First-principles data

With PBEsol, we obtain for Al diffusion along the coincidence interface of Ru(0001) with Ti-terminated TiN(111) (matched at 16:13 surface cells, rotated by 13.9°, TiN strained by 0.3% and 0.3%) (remark: the same calculation in r2SCAN missed its lab check; an idealized interface) a vacancy-mediated migration barrier of substitutional Al on Ru sites along [2-1-10], as an Al–vacancy pair of 2.19 eV and a vacancy-mediated migration barrier of substitutional Al on Ru sites along [01-10], as an Al–vacancy pair of 2.19 eV.